With r2SCAN, we obtain for LaCu2GeN in Cmcm an ε2^inter(0.5 eV) of 41, an ε2^inter(0.75 eV) of 22, an ε2^inter(1 eV) of 18, an ε2^inter(1.25 eV) of 16, an ε2^inter(1.5 eV) of 13 and an ε2^inter(2 eV) of 8.1.
With r2SCAN+rVV10, we obtain for RbPdPuTe3 in P2_1/m, no. 11 a formation energy per atom of -0.99 eV per atom.
With r2SCAN, we obtain for HgB12H12 in C2/c, no. 15 a hole DOS mass mdh of 3.2 m₀, an effective DOS Nv (T = 300 K) of 1.4e+20 per cm³ and an energy spacing of the two uppermost valence bands of 0.00 eV.
Calculations on C18H8B2N4O4 in P-1 with r2SCAN+rVV10 yield an elastic constant C24 of -6.4 GPa, an elastic constant C25 of -1.1 GPa, an elastic constant C26 of 2.1 GPa, an elastic constant C34 of -4.0 GPa, an elastic constant C35 of 0.4 GPa and an elastic constant C36 of -3.9 GPa.
With r2SCAN+U, we obtain for MnVSb2O8 in Cmmm, no. 65 a Weiss constant θ of -94 K.
With r2SCAN, we obtain for Ti8CuAg3 in P4/mmm, no. 123 a plasma energy of 3.01 eV, an RMS Fermi velocity of 3.31 ×10⁵ m/s, a ρ0 × λ of 19.8 ×10⁻¹⁶ Ω m², a plasma frequency along the direction where it is lowest of 2.33 eV, an ωp,max of 3.29 eV and a product of resistivity and electron mean free path along the most favourable axis of 16.6 ×10⁻¹⁶ Ω m².
Calculations on Nb6MnGa2 in P-62m, no. 189 with r2SCAN yield a logarithmic derivative of the magnetic moment with respect to volume of 11.9 and a bulk modulus (K) of 165 GPa.
With r2SCAN+rVV10, we obtain for SnPTe3 in Pc, no. 7 an average volume per atom of 31.4 Å3/atom.